When trigonal Ba9Ca17PdO27 (#156) is calculated with GGA-PBEsol, the shear modulus G is 56 GPa and the elastic modulus (E) is 141 GPa.

When tetragonal Hf5NbSi4 (#83) is calculated with r²SCAN, the shear modulus G is 110 GPa and the elastic modulus (E) is 269 GPa.